Computed values

formula	space group	case	method	result
Bi<sub>4</sub>Sn<sub>2</sub>Pt<sub>3</sub>Rh<sub>3</sub>	P-3m1, trigonal	neutral Pt vacancy	r²SCAN+rVV10	change in total supercell magnetisation on introducing a vacancy 0.00 Bohr magnetons
SnZnAg<sub>2</sub>Te<sub>4</sub>	I-4, tetragonal	-	HSE06+D3	net magnetic moment μ 0.0 Bohr magnetons per atom
LiBa2Mg2Al5N8	P-1	-	HSE	calculated E<sub>g</sub> (direct) 3.44 eV; calculated band gap including spin-orbit coupling 3.30 eV; E<sub>hull</sub> (compound itself excluded from the hull) 33 meV/atom
ZnHg<sub>2</sub>S<sub>3</sub>	Cmc2<sub>1</sub>, orthorhombic	interstitial H	r²SCAN, against HSE06's band edges	ΔE<sub>form</sub>(H_i, q = +1) at the VBM 0.14 eV